Within optB88-vdW on rev-vdW-DF2 geometries, an ordered monolayer of the thiol C11H24OS (R-SH → RS* + ½ H2, R = 11-hydroxyundecyl) on bare Cu(111) substrate (packing density 3.64 molecules/nm², 1 per supercell) (remark: not checked against measurements; without the metal adatoms that real thiolates bind) is found to have a reaction energy per molecule relative to the uncoated surface and gas-phase molecules (negative = favorable) of -2.46 eV.